Simulation summary

[transition-state theory on r2SCAN+rVV10] Ru (0001), bare, butylamine adsorbed, 1.01 nm² cell, gas at 10 Pa: lg θeq for molecular adsorption at 250 °C, with no reactions considered = 0.0
[rev-vdW-DF2] a 5-atom Sn cluster on bare Si(100), with buckled dimers (p(2×2)), lowest form found, unreacted with the surface (remark: the same calculation in r2SCAN+rVV10 missed its lab check; may include a change of the surface itself; the flat form isn't level): per-atom dissociation energy of the supported cluster into isolated adatoms = 0.53 eV, E_(N−1) + E1 − EN (adsorbed clusters and isolated adatom) = 1.05 eV
[r2SCAN+rVV10] F adatom on clean NiAl(110), coverage 1.08 per nm²: total Bader charge summed over the adsorbate atoms, net of nuclear charge = -0.89 e, work function change upon adsorption = 0.49 eV, magnitude of the net Hirshfeld spin moment on the adsorbate = 0.00 μ_B
[r2SCAN+rVV10] NH₃ adsorption on fluorinated bixbyite In₂O₃(111), F coverage 10.1 nm⁻², coverage 0.56 per nm², intact (remark: one of several forms of this termination; a bond of the surface opens): shortest bond from adsorbate N to surface In = 2.20 Å, shortest hydrogen bond donated by the adsorbate's N-H group, H···F distance = 1.83 Å, largest Δd(N-H) on adsorption = 0.017 Å
[r2SCAN+rVV10] w-AlN:Cr with Cr at 50% of cation sites, stress-free, one quasi-random Al24Cr24N48 cell (remark: an electronic state is unsure): V/N_cation = 21.22 Å^3, c/a = 1.411, mean wurtzite internal parameter u = 0.4209, total magnetic moment of the cell (spin only, ferromagnetic initialization) = 72 μ_B
[HSE06//r2SCAN+rVV10] (0001) face of β-Si₃N₄, starting from 6.0 F nm⁻² and 6.0 NH nm⁻², following replacement of 2.0 N nm⁻² at a ratio of 3 F per N, 1.50 nm² cell (remark: a rebuilt layer, which a real surface needn't reach): E_VBM − E_vac for the upper half of the slab = -7.51 eV, lowest empty level of the top half of the slab, measured from vacuum = -1.36 eV
[PBE0-D3(BJ) on r2SCAN+rVV10 geometries] SiO₂ glass, reaction Si-O + HF → Si-F + H-O of one molecule with one Si-O bond, at one 1.62 Å bond picked as typical, with the attacked Si bonded to 4 O, and the leaving O to 2 Si at an angle of 128° to the bond (remark: not checked against measurements; a learned potential made the glass): energy of the pre-reaction complex relative to the gas-phase molecule and the bare glass = -0.24 eV
[r2SCAN+rVV10] (P + N)-doped rutile TiO₂ (8-f.u. cell, 1 Ti replaced with P, 1 O replaced with N), lowest arrangement found, stress-free, space group P1 (remark: not checked against measurements): Ti-site ECoN = 5.4, maximum titanium offset with respect to its site in the ideal structure = 0.36 Å, maximum oxygen offset with respect to its site in the ideal structure = 0.48 Å, maximum nitrogen offset with respect to its site in the ideal structure = 0.39 Å
[HSE06 ΔSCF on r2SCAN geometries] InGaZnO₄ (P2/m), Sb replacing Ga, Ga and Zn ordered in rows, charge +2, atom: O with 1 Ga at 1.95 Å, 1 Sb at 2.05 Å and 2 Zn at 2.10 Å, 2.1 Å from the defect (remark: such values missed their lab check): ΔEB(O 1s) relative to the same site in the perfect lattice = 1.83 eV, ΔEB(O 1s) relative to the perfect-crystal O site average = 1.89 eV
[transition-state theory on r2SCAN+rVV10] amorphous Si₂₈B₂₄N₅₄C₈H₁₀ cell representing SiBCN with 8 at.% H, one CO molecule (remark: not checked against measurements; the glass is a bond-switching model; for the intact gas, which may also react with the glass; may be too low, as a cell with no path isn't counted; uncertain by an order of magnitude or more; a real film may be far more permeable): base-10 logarithm of the dilute-gas permeability P in mol/(m s Pa) at 200 °C, median across 4 cells = -26.2, base-10 logarithm of the dilute-gas permeability P in mol/(m s Pa) at 400 °C, median across 4 cells = -23.0
[r2SCAN+rVV10] surface-hydroxylated m-HfO₂(1̄11) (2.3 OH_t and 2.3 OH_br per nm²), surface Hf atom (bonded to 6 O, and to O of the adsorbate; 1.7 Å below the adsorbate-free surface's top heavy atom) beside the adsorbed product of the step O-HfCl3* + H2O → O-HfCl2(OH)* + HCl (earlier: HfCl4 binds at O-H and loses Cl as HCl), coverage 0.76 per nm² (remark: the product may have lower forms): min. Hf-O bond distance = 2.02 Å, distance from Hf to its farthest bonded O neighbor = 2.30 Å, Hf–O bond length to the adsorbate = 2.18 Å
[DFT-r2SCAN] a-InGaZnO (In:Ga:Zn = 1:1:4), O atom (bonded to 1 In, 1 Ga and 2 Zn; 3.19 Å from the defect) at an O vacancy holding one H (charge +1; as H on metal; the missing O was bonded to 1 Ga and 2 Zn; nearest metals Ga at 1.7 Å, Zn at 1.9 Å, Zn at 2.9 Å, Ga at 3.4 Å and Zn at 3.4 Å) (remark: such values missed their lab check; a learned potential made the glass): NQCC C_Q for ¹⁷O = -2.91 MHz, quadrupolar asymmetry parameter ηQ = 0.48
[r2SCAN ΔSCF on r2SCAN+rVV10 geometries] RuAl(110) (clean surface), C atom (bonded to H and 2 C; one of 4 alike) of intact adsorbed MgCp2, coverage 1.00 per nm² (remark: its lab check passed, but had no case like this; partly dissociated, with a bond stretched by over 18%; at best metastable, as a reacted form is lower): carbon 1s electron binding energy below the Fermi level after calibration against a single experimental peak = 283.89 eV
[r2SCAN-D4//ωB97X-D3(BJ)] gas-phase dissociative ionization e⁻ + GaCpMe → GaCp + CH3⁺ + 2 e⁻ (remark: not checked against measurements): 0 K thermochemical limit for the reaction = 10.43 eV
[optB88-vdW//rev-vdW-DF2] Ir(111) slab carrying adsorbed Ir(cyclo[C(CHCH₃)CHCHCHCH]) (remark: the same calculation in rev-vdW-DF2 missed its lab check): formation energy with Ir(s), CH₄(g) and H₂(g) as reference states = 6.43 eV
[DFT-r2SCAN] single hydrogen atom at an oxygen vacancy site in amorphous In-Ga-Zn oxide, cation ratio In:Ga:Zn = 2:3:1, charge +1, with H bonded to Ga at 1.66 Å, In at 2.38 Å, and 2.56 Å from the nearest O (remark: a learned potential made the glass; this method's wavenumbers just missed their lab check): highest H vibrational frequency in the harmonic approximation = 1501 1/cm, Bader charge on H = -0.48 e